Simulation summary

When Ba2CuMgSb2F14 [P-1] is calculated with r2SCAN, the V/N is 15.2 Å³ per atom.
When B2Cr2Ni [Immm, No. 71] is calculated with r2SCAN, the mh* along c is 1.8 m₀, the a-axis hole effective mass is 1.8 m₀ and the mh* (∥ b) is 3.7 m₀.
We ran r²SCAN+rVV10 shifted to the HSE06 gap on C11H11N9O3 [P-1] and found that its static refractive index n(0) is 1.83, its electronic dielectric constant is 3.36, its real refractive index (589 nm) is 1.90, its birefringence in the long-wavelength limit is 0.534, its double refraction for 589 nm light is 0.632 and its Abbe number (νd) is 15.
We ran r2SCAN on MnAsS [Pmn21] and found that its V/N is 18.8 Å³ per atom.